DFT results

| Compound | Space group | Case | Theory | Remark | Formation energy [eV/atom] | lab value |
|---|---|---|---|---|---|---|
| InSb3Se2Te4 | Pm | - | r2SCAN+rVV10 | doubtful: it includes the strain energy of another functional's geometry | -0.26 | - |
| Pb2BiTaO6 | P4/mmm | - | r2SCAN+rVV10 | - | -1.68 | - |
| IrCo₂Ni | No. 25 | - | PET-OMat-S (machine-learned potential) | - | 0.02 | - |
| CuInC₂O₆ | No. 148 | - | PBEsol | doubtful: it includes the strain energy of another functional's geometry | -1.28 | - |
| LaSi₂TaO₈ | No. 119 | - | PBE | doubtful: it includes the strain energy of another functional's geometry | -2.93 | - |
| GeSi₂C₃ | No. 186 | - | PET-MAD-S 1.6 (machine-learned potential) | - | -0.10 | - |
| WSe₃ | No. 130 | - | revTPSS | - | -0.02 | - |
| TaNbBi₂ | No. 44 | - | PBEsol | - | 0.37 | - |
| H2PbRu2As2O10 | C2/m | - | LDA | not the ground state; doubtful: it includes the strain energy of another functional's geometry | -1.25 | - |
| LaY3O6 | R-3 | R3 order with 12% unlike pairs | MACE-MPA-0 (machine-learned potential) | - | -3.63 | - |
| Hf₂GeO₆ | No. 164 | - | PBE | doubtful: it includes the strain energy of another functional's geometry | -2.59 | - |
| Zn₃As₂ | No. 137 | - | SevenNet-0 (machine-learned potential) | - | -0.15 | formation enthalpy -136 kJ/mol |
| kappa-Fe3AlC | Pm-3m | - | MACE-MPA-0 (machine-learned potential) | - | -0.16 | - |
| YTiGe | No. 129 | - | revPBE | doubtful: it includes the strain energy of another functional's geometry | -0.68 | - |
| Re3B | Cmcm | - | PBE | doubtful: it includes the strain energy of another functional's geometry | -0.20 | - |
| hexagonal NiSe | - | - | rSCAN | - | -0.27 | NiSe (phase not stated): formation enthalpy -74.9 kJ/mol, or -0.388 eV/atom (298 K) |
| PbSnCO | No. 156 | - | rSCAN | doubtful: it includes the strain energy of another functional's geometry | 0.02 | - |
| LiPt₂Sn | No. 225 | - | r²SCAN | - | -0.62 | - |
| In₂GaBN₄ | No. 6 | - | SevenNet-0 (machine-learned potential) | - | -0.09 | - |
| CuIn₃ | No. 71 | - | LDA | doubtful: it includes the strain energy of another functional's geometry | 0.10 | - |
| PtNi₂ | No. 139 | - | LAK | doubtful: it includes the strain energy of another functional's geometry | -0.06 | - |
| wurtzite SiGe | P63mc | - | PBEsol | doubtful: it includes the strain energy of another functional's geometry | 0.03 | - |
| TiBiAl2O6 | P4/mmm | - | LDA | - | -2.54 | - |
| Cs3Mn2ZnF9 | P63/mmc | - | PBE+U | - | -2.93 | - |
| ScAlGeO | No. 166 | - | LDA | doubtful: it includes the strain energy of another functional's geometry | -1.63 | - |
| GeSiO₄ | No. 149 | - | PBEsol | - | -2.26 | - |
| NbSiC₂ | No. 156 | - | WC | doubtful: it includes the strain energy of another functional's geometry | 0.04 | - |
| Pt₂NCl | No. 115 | - | revPBE | doubtful: it includes the strain energy of another functional's geometry | 0.49 | - |
| WMoCo₆ | No. 187 | - | PET-OMat-S (machine-learned potential) | - | -0.08 | - |
| ZnGa₂S₂Se₂ | No. 5 | - | SevenNet-l3i5 (machine-learned potential) | - | -0.68 | - |
| Pb₂HfSnO₆ | No. 99 | - | r²SCAN | doubtful: it includes the strain energy of another functional's geometry | -2.23 | - |
| TaWSe₄ | No. 10 | - | rev-vdW-DF2 | - | -0.54 | - |